Q: What does r²SCAN give for Ba1 Cu3 (R-3m, #166)?
A: The bulk modulus is 57 GPa.

Q: What does r²SCAN give for Co4 Ge2 Si7 Th7 (P21/m, #11)?
A: The bulk modulus is 116 GPa.